{"formula": "Rb3NiO2", "sg": "P42/mnm", "case": "spins ferromagnetic", "xc": "DFT (LDA)", "calculated band gap [eV]": 0.00}
{"formula": "Ni7Ga3", "sg": "C2/m, no. 12", "xc": "DFT (PBEsol)", "E_f [eV/atom]": -0.36}
{"formula": "Lu3IrO", "sg": "R-3c, no. 167", "xc": "DFT (r2SCAN)", "E_f [eV/atom]": -1.73}
{"formula": "La2AgGa", "sg": "Fm-3m, no. 225", "xc": "DFT (PBEsol)", "average volume per atom [A^3/atom]": 26.2}
{"formula": "CO2", "sg": "P4_2/mnm, no. 136", "case": "pressurized to 1 GPa", "xc": "PBEsol+D3(BJ)", "conduction-band effective mass [m0]": 0.77}
{"formula": "Hf2TaS5Te", "sg": "P3m1, no. 156", "xc": "r2SCAN+D3(BJ)", "E_f [eV/atom]": -1.47}
{"formula": "Ba3As2O8", "sg": "R-3m, no. 166", "case": "at the lattice parameters of Ba3Nb2O8", "xc": "DFT (PBEsol)", "hole effective mass (harmonic mean over directions) [m0]": 2.344}
{"formula": "Pb7SSe4Te2", "sg": "R-3m, no. 166", "case": "+1.6% strain along [11-20], no Poisson relaxation", "xc": "PET-OMat-S (machine-learned potential)", "strain energy [meV atom⁻¹]": 1.714, "longitudinal stress in uniaxial tension (+) or compression (−) [GPa]": 1.116}